1. unsupported (001) nanosheet comprising 6 cationic layers of orthorhombic Pca21-Hf0.5Zr0.5O2, polar axis c, Hf and Zr in alternate planes, at +1.5% biaxial strain, with 1 × (OH⁻ added on the positive face and H⁺ added on the negative face) per 27 Å² cell: HSE06 on r²SCAN+rVV10 geometries (remark: not checked against measurements; sensitive to the arrangement of H) vacuum-level shift on going from the negatively to the positively polarised face 0.40 eV